Simulation summary

r²SCAN with the coupling to phonons predicts that tetragonal barium silicide BaSi$_{2}$ (I4$_{1}$/amd, tetragonal) (spin-orbit: if heavy) has a Sommerfeld coefficient γ (r2SCAN, SOC-corrected where applicable) of 3.32 mJ/(mol K²).
r²SCAN with the coupling to phonons predicts that rhombohedral Ti$_{2}$CN (R$\bar{3}$m, rhombohedral) has a Sommerfeld coefficient γ (r2SCAN, SOC-corrected where applicable) of 4.51 mJ/(mol K²).
Eliashberg theory (on r²SCAN's linear response, with PBEsol's spin-orbit correction) predicts that orthorhombic platinum germanide PtGe$_{4}$ (Ccce, orthorhombic) has a Sommerfeld coefficient γ (r2SCAN, SOC-corrected where applicable) of 2.40 mJ/(mol K²), an anisotropic Eliashberg T$_{c}$ (r2SCAN, with any spin-orbit correction) of 0.0 K, an electron-phonon interaction constant λ of 0.26, an isotropic Eliashberg T$_{c}$ of 0.0 K, a λ$_{ep}$⟨(ħω)²⟩ in r²SCAN, including any correction for spin–orbit coupling of 69 meV² and a logarithmic average phonon frequency ω$_{log}$ in r2SCAN, including any spin-orbit correction of 13.2 meV.
r²SCAN with the coupling to phonons predicts that Y6Al2C (Fm-3m) (spin-orbit: if heavy) has a Sommerfeld coefficient γ (r2SCAN, SOC-corrected where applicable) of 25.23 mJ/(mol K²).